Computed values

- reaction RuCl₂(CO)₄(g) + e⁻ → RuCl(CO)₄⁺(g) + Cl⁻(g) + e⁻: ωB97M-V//ωB97X-D3(BJ) (remark: not checked against measurements) thermochemical threshold at 0 K 7.13 eV